compound, theory, remark, result
hexagonal TaSi2 (0001) with a TiSi2 (001) [Fddd] overlayer, r2SCAN+rVV10, -, interface separation energy 5.02 J m⁻²; shortest interatomic distance across the interface 2.52 Å; junction contact potential -0.610 eV
"cubic Ge (100) with a cubic AgBr (100) overlayer, lattice match 3", r2SCAN+rVV10, -, interface separation energy 0.748 J m⁻²; shortest interatomic distance across the interface 2.46 Å; potential step due to the interface dipole 0.488 eV
"tetragonal CuAlS2 (101) with a mullite-type Bi2Al4O9 (100) overlayer, lattice match 2", r2SCAN+rVV10, -, interface separation energy 0.641 J m⁻²; shortest interatomic distance across the interface 1.80 Å; potential step due to the interface dipole -2.25 eV
cubic Si (100) with an orthorhombic Ag2O3 (010) overlayer, r2SCAN+rVV10, -, interface separation energy 7.84 J m⁻²; shortest interatomic distance across the interface 1.60 Å; potential step due to the interface dipole 1.39 eV
"Pnma Ru4Si3(001) on P-6m2 TaN(10-11), fit 3", r2SCAN+rVV10, -, interface separation energy 4.82 J m⁻²; shortest interatomic distance across the interface 2.02 Å; junction contact potential 0.253 eV
fluorite CaF2 (110) with a cubic Mg2Sn (110) overlayer, r2SCAN+rVV10, -, interface separation energy 0.722 J m⁻²; shortest interatomic distance across the interface 2.01 Å; potential step due to the interface dipole 3.15 eV
cubic KTaO3 (110) with a rhombohedral GaF3 (10-14) overlayer, r2SCAN+rVV10, -, interface separation energy 1.89 J m⁻²; shortest interatomic distance across the interface 1.83 Å; potential step due to the interface dipole 2.64 eV
"I4/mcm Co2B(211) on Fm-3m Cu(110), fit 3", r2SCAN+rVV10, -, interface separation energy 3.44 J m⁻²; shortest interatomic distance across the interface 2.05 Å; junction contact potential 0.380 eV
cubic Si (110) with a zinc-blende AlSb (110) overlayer, r2SCAN+rVV10, -, interface separation energy 1.68 J m⁻²; shortest interatomic distance across the interface 2.40 Å; potential step due to the interface dipole -0.658 eV
cubic HoTl (100) with a tetragonal YSi2 (001) overlayer, r2SCAN+rVV10, -, interface separation energy 3.10 J m⁻²; shortest interatomic distance across the interface 2.64 Å; junction contact potential 1.04 eV
chalcopyrite AgAlTe2 (101) with a cubic SnTe (110) overlayer, r2SCAN+rVV10, -, interface separation energy 0.341 J m⁻²; shortest interatomic distance across the interface 2.76 Å; potential step due to the interface dipole -0.0769 eV
chalcopyrite MgGeP2 (001) with a cubic Nb3Pt (100) overlayer, r2SCAN+rVV10, this method failed a lab check: work of separation, interface separation energy 3.40 J m⁻²
"P-3m1 CaZn2As2(0001) on Cmcm KCuO2(010), fit 3", r2SCAN+rVV10, -, interface separation energy 0.181 J m⁻²; shortest interatomic distance across the interface 3.17 Å; potential step due to the interface dipole 0.785 eV
Fm-3m Ir2P(110) on R-3c Ti2O3(01-12), r2SCAN+rVV10, -, interface separation energy 2.13 J m⁻²; shortest interatomic distance across the interface 2.15 Å; junction contact potential 2.23 eV
"cubic PbSe (100) with a cubic SrSe (100) overlayer, lattice match 2", r2SCAN+rVV10, -, interface separation energy 0.424 J m⁻²; shortest interatomic distance across the interface 3.13 Å; potential step due to the interface dipole -0.477 eV
cubic RbI (100) with a hexagonal Mg (10-10) overlayer, r2SCAN+rVV10, this method failed a lab check: work of separation, interface separation energy 0.330 J m⁻²